formula; case; theory; remark; result
the aqueous cleavage of the Si-C bond of Si(OH)2F-CH2SiH3 (a cluster model of SiC or SiCO) by water (helped by ethylenediamine); 3 further explicit waters, etchant at 1 mol/L, associative path; ωB97M-V/SMD//B3LYP-D4; "this method missed its lab check; the change with temperature is unreliable"; "Gibbs free energy barrier at 80 °C (largest rise from the reactants or any preceding minimum) 130.0 kJ mol⁻¹; log10 of the pseudo-first-order Eyring rate constant per bond in s⁻¹ at 80 °C and 1 mol/L etchant -6.4"
amorphous In-Ga-Zn-O (In:Ga:Zn = 10:1:1); "Zn atom (bonded to 5 O; to 4 O without the defect; 3.98 Å from the defect) at interstitial H (charge -1; as H on metal; nearest metals In at 1.9 Å, In at 2.1 Å, Ga at 2.3 Å, Ga at 2.6 Å and In at 2.8 Å)"; HSE06 on r2SCAN geometries; "such values missed their lab check; a learned potential made the glass; usually not the lowest form at this charge"; ⁶⁷Zn quadrupole coupling constant (C_Q) 23.4 MHz
beta-N4Si3; Va_N–O_N center, N sites: CN = 3 to Si, d_avg = 1.73 Å, and CN = 3 to Si, d_avg = 1.74 Å, M = 0 μB (q = 0), 1 μB (q = -1), metastable at q = 0; r²SCAN; such energies were too low in their lab check; "vertical emission energy for radiative capture of an electron by the defect in charge state 0 1.16 eV; vertical photoionization energy for electron emission from charge state -1 3.32 eV; Eem^vert (h⁺ capture, initial q = -1) 1.67 eV; vertical valence-band-to-defect transition energy, initial charge 0 3.82 eV"
ZrH2F2 + H2 → ZrH3F + HF (gas-phase protonolysis); -; CCSD(T)//ωB97X-D3(BJ); the same calculation in ωB97M-V missed its lab check on transition metals' reaction enthalpies; 298 K reaction enthalpy 231.5 kJ mol⁻¹